Simulation summary

GGA-PBEsol gives a complex of a Cl atom occupying a S lattice site and an O atom occupying a S lattice site in molybdenite (molybdenum(IV) sulfide) (space group P63/mmc) (C_3v-symmetric center with charge +1, 2H host at measured lattice parameters) a mean distance from O to 3 Mo neighbours (for the defect's O) of 2.048 Å.